{"compound": "SSeTl", "space_group": "P21/c", "method": "rev-vdW-DF2", "remark": "doubtful: the cell's symmetry or starting geometry may have kept it from a lower structure", "volume [Å³ per atom]": 29.1}
{"compound": "Au6TiY", "space_group": "P1", "system": "P1 atomic arrangement with 67% mixed pairs", "method": "PET-OMat-S (machine-learned potential)", "volume [Å³ per atom]": 18.7}